{"formula": "amorphous InGaZnO4 of low density (5.24 g/cm³)", "case": "In atom (bonded to 5 O; 2.75 Å from the defect) at interstitial H (charge +1; as a hydroxyl; nearest metals Zn at 2.5 Å, Zn at 2.6 Å, Zn at 2.6 Å, In at 2.7 Å and In at 3.2 Å)", "xc": "LAK on r²SCAN geometries", "remark": "such values missed their lab check, which had only other elements; a learned potential made the glass; includes a lasting rearrangement of the glass", "C_Q (e²qQ/h) of ¹¹⁵In [MHz]": 236}